compound & space group & case & theory & result \\
\hline
In3NAs2 & P3m1 & (11-20) facet, 4.0 Å thick film & PBEsol & surface energy per unit area 0.32 J/m² \\
titanium orthosilicate (TiSiO4) & C2/m & (100) facet, 13.3 Å thick film & PBE & VBM depth below vacuum 5.80 eV \\
Tl3VSeS3 & R3m & - & PBEsol & cell volume per atom 26.2 A^3/atom \\
Cu3Au-type ZrIr3 & - & (111) facet, 6.9 Å thick film & PBEsol & density of states within about 0.2 eV of the Fermi energy 1.216 states/eV per atom \\
HfZr2N3 & I4/mmm & - & PBEsol & density of states within about 0.2 eV of the Fermi energy 0.308 states/eV per atom \\
W3MoS8 & P-6m2 & neutral vacancy on the W sublattice (VW) (site 2 of 2), supercell of 48 atoms & PBE+D3(BJ) & average nearest-neighbor outward relaxation at the defect site -0.002 Å; maximum host-atom displacement 0.077 Å \\
Na3LiCu4O4 & Imm2 & - & r²SCAN & cell volume per atom 14.1 A^3/atom \\
Cu10Hg2Sb4S13 & I-42m & - & PET-OMAD-S (machine-learned potential) & E_form -0.23 eV per atom \\